Computed values

Compound, Symmetry, Method, Remark, Highest zone-center phonon [cm⁻¹]
VFe2Pd6, Fmmm, PET-OMat-S (machine-learned potential), without LO-TO splitting, 253
palladium platinum antimonide (PdPt₂Sb₂), R3̄m, DFT-PBEsol, without LO-TO splitting, 188